Computed values

Ba3WO5Cl2 (space group Imm2) by DFT-r2SCAN -> calculated density 5.50 g/cm3, E_hull (compound itself excluded from the hull) 67 meV atom⁻¹, cohesive energy E_c 5.71 eV atom⁻¹
MgZn₁₂ (space group P6/mmm) by DFT-r2SCAN -> magnetization M 0.00 μ_B/atom
NaSrAu₄ (space group Imm2) by DFT-PBEsol -> magnetization M 0.00 μ_B/atom
SrNdBi₆ (space group Fm3̄m) by PBEsol, Reuss's bound at 300 K -> Reuss-averaged bulk modulus at room temperature (PBEsol) 50 GPa
TlPbTe2Cl2 (space group P21/m) by r²SCAN+rVV10 -> minimum plasma energy over polarizations 0.08 eV, α_sol (flat surface) 43 %, −Re(ε)/Im(ε) at a wavelength of 1550 nm 3.81, reflectance (1550 nm) 70 %, variation of reflectance R with polarisation at 1550 nm 74 points
MoO₂Cl₂ (space group Pna2₁) by DFT-r2SCAN -> volume 22.0 Å^3/atom
ordered In₀.₂₅Al₀.₇₅As (space group P4̄3m) by r²SCAN, of the electrons alone, at long wavelengths -> double refraction 0.000, refractive index 2.991
Li₂Nd₂Ti₃O₁₀ (space group P2₁/c) by r²SCAN, of the electrons alone, at long wavelengths -> refractive index 2.224, double refraction 0.107
Ta₂OsPtSn₂ (space group I4̄2d) by DFT-r2SCAN -> E_form -0.44 eV atom⁻¹
ZnSb₂O₃Cl₂ (space group R32) by r²SCAN+D4 -> calculated density 4.56 g/cm3, E_hull (compound itself excluded from the hull) 78 meV atom⁻¹
LiTiRuGe (space group F4̄3m) by DFT-PBEsol -> magnetization M 0.00 μ_B/atom
AgRhC₂O₆ (space group R3̄), temperature: 300 by Boltzmann equation in PET-MAD, on a structure that the potential relaxed and DFT didn't -> average κ_L at room temperature (MLIP, BTE) 3.58 W m-1 K-1, BTE-calculated κ_latt in the direction of easiest heat flow at room temperature (ML interatomic potential) 4.43 W m-1 K-1, lowest directional lattice thermal conductivity at room temperature from the Boltzmann transport equation with a machine-learning interatomic potential 1.89 W m-1 K-1, MLIP-based Boltzmann-transport lattice thermal conductivity anisotropy (highest/lowest direction) at room temperature 2.34, isotopically pure mean κ_L at room temperature (MLIP, BTE) 3.60 W m-1 K-1, mode-averaged relative phonon linewidth ⟨Γ/ω⟩ (MLFF + BTE, 300 K) 2.2 %